Within PBEsol, the (11-20) surface of MgS2 in R-3m (3.9 Å film) is found to have a surface formation energy of 0.53 J m⁻². Cl substituting for P (next to 6 Cr and 3 Nb) in NbCrP in P31m (1 in 9) was studied in r²SCAN, where its substitution energy equals 3.98 eV. Within LDA, the neutral P vacancy (next to 1 Al and 3 In) in In2Al2N3P in Pm (32-atom cell, from the pure elements) (remark: doubtful: it includes the strain energy of another functional's geometry) is found to have an energy of formation of 0.37 eV. Within HSE06, S substituting for N (site 3 of 8) in Y2Sc5InN8 in R3m (1 in 24) is found to have a computed largest eigenvalue gap in the neighborhood of the Fermi level of 1.050 eV and a computed energy gap between occupied and unoccupied states of 0.000 eV. A (100)-oriented surface of LaAuGaAl2 in Imm2 (4.3 Å film) was studied in r2SCAN+SOC (remark: doubtful), where its mean density of states in a window of roughly ±0.2 eV centred on EF equals 0.507 states/eV per atom. Within HSE06, a neutral Sr-on-Ta antisite in Ba3SrTa2O9 in P63/m (30-atom cell, from the pure elements) (remark: doubtful: it includes the strain energy of another functional's geometry) is found to have an energy of formation of 10.32 eV. A (001)-oriented surface of YCo2In in Pmma (14.1 Å film) was studied in MACE-MPA-0 (machine-learned potential), where its surface formation energy equals 0.72 J m⁻². A Ge substitutional on Sb (site 1 of 3) in In7AlAs5Sb3 in Pm (1 in 6) was studied in r2SCAN+rVV10, where its substitution energy equals 1.01 eV.